Within DFT-r2SCAN, an O atom (bonded to 1 In, 1 Ga and 1 Zn; 2.74 Å from the defect) at interstitial H (charge -1; as a hydroxyl; nearest metals Ga at 2.4 Å, In at 2.6 Å, Ga at 2.7 Å, Zn at 2.8 Å and In at 3.3 Å) in amorphous InGaZnO4 (remark: not checked against measurements; a learned potential made the glass; it may ionize in a larger cell; metals trap two of the electrons, and in HSE06 such forms are almost never as stable as charge +1; without the cell's charged background, about 0.2 eV higher per unit of positive charge; with the core hole its sign may differ) is found to have an initial-state chemical shift of the O 1s binding energy from its mean in the defect-free film of -0.46 eV and an initial-state O 1s core-level shift (CLS) from the same atom's binding energy in the pristine structure of -0.22 eV.